First-principles data

The (101) facet of Rh2O3(II)-type Fe2O3 (terminated by O over Fe) was studied in r²SCAN+U, where its surface energy per unit area equals 1.4 J/m2. In experiments on Fe2O3 (R-3c), the mean surface energy is 1.35 J/m² (300 K).
The (111) facet of Ir3Fe (space group Pm-3m) (terminated by Ir3Fe over Ir3Fe) was studied in r²SCAN, where its surface energy per unit area equals 2.3 J/m2.
The (100) facet of neighborite (MgNaF3) (terminated by 2 F over Na) was studied in r²SCAN, where its surface energy per unit area equals 0.8 J/m2.
Within r²SCAN, the (010) facet of α-IrV (terminated by a half layer of V over Ir) is found to have a surface energy per unit area of 3.3 J/m2.
Within r²SCAN, the (001) surface of SnP2O7 (space group P-1) (ending in O over PO) is found to have a surface energy per unit area of 0.6 J/m2.
The (113) surface of Fe3Ir8 (space group C2/m) (ending in Fe3Ir8 over Fe3Ir8) was studied in r²SCAN, where its surface energy per unit area equals 2.3 J/m2.
Within r²SCAN, the (100) surface of La2ZnGa10 (space group I4/mmm) (ending in La2ZnGa10 over La2ZnGa10) is found to have a surface energy per unit area of 0.7 J/m2.
The (10-1) surface of Ti5MoC6 (space group C2/m) (ending in Ti5MoC6 over Ti5MoC6) was studied in r²SCAN, where its surface energy per unit area equals 1.6 J/m2.
The (100) facet of beta-Cu4BaS3 (terminated by Cu4BaS3 over Cu4BaS3) was studied in r²SCAN, where its surface energy per unit area equals 0.5 J/m2.
The (001) facet of Fe2BaP2 (space group I4/mmm) (terminated by a half layer of Ba over P) was studied in r²SCAN, where its surface energy per unit area equals 0.8 J/m2.
Within r²SCAN+rVV10, the (201) facet of La2Ba2Se5 (space group Cmce) (terminated by La over BaSe2) is found to have a surface energy per unit area of 0.7 J/m2.
The (001) facet of Au2Ca5 (space group C2/c) (terminated by CaAu over Ca) was studied in r²SCAN, where its surface energy per unit area equals 0.7 J/m2.
Within r²SCAN, the (100) facet of half-Heusler RuNbSb (space group F-43m) (terminated by a half layer of Ru over NbSb) is found to have a surface energy per unit area of 2.2 J/m2.
The (001) surface of Ba2GeSe2S2 (space group P21/m) (ending in Ba over S) was studied in r²SCAN+rVV10, where its surface energy per unit area equals 0.5 J/m2.
Within r²SCAN, the (01-15) facet of AlAgSe2 (space group R-3m) (terminated by a half layer of Ag over Se) is found to have a surface energy per unit area of 0.3 J/m2.
Within r²SCAN, the (100) facet of IrBaGe3 (space group I4mm) (terminated by IrBaGe3 over IrBaGe3) is found to have a surface energy per unit area of 0.9 J/m2.
Within r²SCAN, the (111) facet of A15 PtNb3 (space group Pm-3n) (terminated by a half layer of Pt over 3 Nb) is found to have a surface energy per unit area of 2.6 J/m2.
The (011) surface of MgCo2(PO4)2 (space group P21/c) (ending in O over Co, O, P and O) was studied in r²SCAN+U, where its surface energy per unit area equals 0.7 J/m2.
The (20-1) surface of Mn2PtS6 (space group C2/m) (ending in 3 S over Mn2Pt) was studied in r²SCAN+rVV10, where its surface energy per unit area equals 0.2 J/m2.
The (100) facet of AlNaGe (space group P4/nmm) (terminated by a half layer of AlNaGe over AlNaGe) was studied in r²SCAN, where its surface energy per unit area equals 0.7 J/m2.
Within r²SCAN, the (101) surface of ZnSiN2 (space group I-42d) (ending in half a plane of N over Zn) is found to have a surface energy per unit area of 2.9 J/m2.
The (011) facet of ScMgYSe4 (space group Imma) (terminated by a half layer of Y over Mg) was studied in r²SCAN+rVV10, where its surface energy per unit area equals 0.8 J/m2.
Within r²SCAN+rVV10, the (10-1) facet of baylissite (K2Mg(CO3)2·4H2O) (terminated by H over H, O2H2, O and KC) is found to have a surface energy per unit area of 0.4 J/m2.
The (100) facet of In9Ni4Pr11 (space group Cmmm) (terminated by 2 Pr over Pr) was studied in r²SCAN, where its surface energy per unit area equals 1.1 J/m2.
The (010) surface of Sr2MgBiSb (space group Cmc21) (ending in Sr over Sb) was studied in r²SCAN+rVV10, where its surface energy per unit area equals 0.7 J/m2.
Within r²SCAN, the (111) surface of Cu2ZnO4 (space group Fd-3m) (ending in half a plane of Cu over O) is found to have a surface energy per unit area of 1.9 J/m2.
Within r²SCAN, the (10-17) facet of Al4Hf3C6 (space group R-3m) (terminated by Al over C and C) is found to have a surface energy per unit area of 1.8 J/m2.
Within r²SCAN, the (111) facet of CsCl-type HgLi (terminated by a half layer of Hg over Li) is found to have a surface energy per unit area of 0.7 J/m2.
The (001) facet of MnN (space group Pmmn) (terminated by Mn over N) was studied in r²SCAN, where its surface energy per unit area equals 1.2 J/m2.
Within r²SCAN, the (100) facet of VMg2BiO6 (space group Pnma) (terminated by O over O and V) is found to have a surface energy per unit area of 1.0 J/m2.
Within r²SCAN, the (100) surface of GaAlTeO6 (space group P42nm) (ending in 3 O over GaAlTe) is found to have a surface energy per unit area of 1.5 J/m2.
Within r²SCAN, the (100) facet of HfS2 (space group Fd-3m) (terminated by HfS2 over HfS2) is found to have a surface energy per unit area of 0.6 J/m2.